Within r2SCAN+D3(BJ), NbVSe4 [Pm] is found to have a mean distance between the vanadium site and the 6 closest atoms of 2.528 angstrom.
Ta4VMn5 [P4/mmm] (-1% (001) biaxial strain) was studied in DFT-HSE06, where its density of states N(E) averaged over approximately EF ± 0.2 eV equals 0.177 states/eV per atom, its strain-induced change in total energy equals 5.215 meV/atom and its mean in-plane stress (negative in compression) equals -6.099 GPa.
CaIn2Sb [P4/mmm] (lattice parameters set to CaIn2Bi values) was studied in AM05, where its density of states N(E) averaged over approximately EF ± 0.2 eV equals 0.436 states/eV per atom.
Mo2RuNiSi2 [P-4m2] was studied in DFT-r2SCAN, where its density of states N(E) averaged over approximately EF ± 0.4 eV equals 0.855 states/eV per atom and its energy difference ΔE with respect to the R3m ordered configuration equals -0.457 meV/atom.
Ta3Cu5 [P4/mmm] (+1.6% biaxial strain in the (001) plane) was studied in DFT-r2SCAN, where its computed electronic band gap equals 0.00 eV.
Zr4PtIn2Ga [I4/mmm] was studied in r2SCAN+SOC (remark: doubtful: it includes the strain energy of another functional's geometry), where its enthalpy of formation equals -0.60 eV atom⁻¹.
Hf3Pt2FeAl3 [P-62m] was studied in DFT-HSE06 (remark: without LO-TO splitting), where its maximum zone-center phonon frequency (no LO-TO splitting) equals 327 1/cm.
Sc2TiLaO6 [R3] was studied in DFT-PBEsol, where its atomic volume equals 12.3 Å³/atom.
Within MACE-MPA-0 (machine-learned potential), RbLiO6 [C2/m] (remark: doubtful: it relaxed to a cell whose proportions differ from the given one's by over 8%) is found to have an enthalpy of formation of -0.79 eV atom⁻¹.
α-tellurium dioxide was studied in DFT-HSE06, where its E_onset (α = 10 μm⁻¹) equals 4.640 eV, its optical reflectance for 589 nm light equals 13.35 %, its n(589 nm) equals 2.151, its k (589 nm) equals 0.000, its n(193 nm) equals 1.987 and its k (193 nm) equals 1.163. Experiment gives it a refractive index of 2.27 (at 633 nm).
Within rVV10, C8H18N2Te4 [C2/m] (at 2 GPa) is found to have a computed lowest direct band-gap energy E_dir of 0.418 eV.
LuAu2 [P6/mmm] (under uniaxial strain of +2.4% in the [0001] direction) was studied in vdW-DF-cx (remark: doubtful), where its strain-induced change in total energy equals 4.512 meV/atom.